Calculated properties

hybrid DFT (HSE06) gives Fe2MnGa (space group Fm-3m) a Fe spin moment of 3.13 μB and a Mn spin moment of 4.05 μB.